Calculated properties

Hf$_{3}$InN$_{2}$ (P6$_{3}$/mmc), (10$\bar{1}$1) face by r²SCAN => surface energy σ 1.75 J/m^2
NO$_{3}$Zr$_{8}$ (C2/m), (1 1 0) face by r²SCAN => surface energy σ 1.89 J/m^2
Ca$_{2}$InPt$_{2}$ (C2/c), (1 1 1) face by r²SCAN => surface energy σ 1.01 J/m^2
AlTi2O5 (Cmc21), (110) surface by r²SCAN => surface energy σ 0.92 J/m^2
GeOSe$_{2}$Sr (P2$_{1}$2$_{1}$2$_{1}$), (1 1 1) face by r2SCAN+rVV10 => surface energy σ 0.62 J/m^2
Cl$_{4}$MgSr (I4$_{1}$/a), (1 1 0) face by r²SCAN => surface energy σ 0.31 J/m^2
AsBeGeP (Cc), (1 1 0) face by r2SCAN+rVV10 => surface energy σ 1.22 J/m^2
Cu$_{3}$SiTe$_{4}$ (I$\bar{4}$2m), (1 0 1) face by r²SCAN => surface energy σ 0.42 J/m^2
Ta$_{3}$W$_{4}$ (I4/mmm), (1 0 5) face by r²SCAN => surface energy σ 3.43 J/m^2
Bi$_{4}$Na$_{2}$O$_{7}$ (C2/c), (1 0 $\bar{1}$) face by r2SCAN+rVV10 => surface energy σ 0.43 J/m^2
Al$_{4}$Ga$_{4}$Mn$_{4}$Y (I4/mmm), (1 1 0) face by r²SCAN => surface energy σ 1.57 J/m^2
CuF$_{2}$Li (R$\bar{3}$m), (01$\bar{1}$2) face by r²SCAN => surface energy σ 0.33 J/m^2
O$_{4}$TeZn (P2/c), (1 0 $\bar{1}$) face by r2SCAN+rVV10 => surface energy σ 1.20 J/m^2
O$_{6}$Sc$_{5}$ (C2/m), (1 3 1) face by r²SCAN => surface energy σ 1.15 J/m^2
KNiIO$_{6}$ (potassium nickel(IV) periodate) (P312), (11$\bar{2}$2) face, non-spin-polarized by r2SCAN+U => surface energy σ 0.64 J/m^2
Ta6Nb5Rh (Immm), (001) surface by r²SCAN => surface energy σ 2.44 J/m^2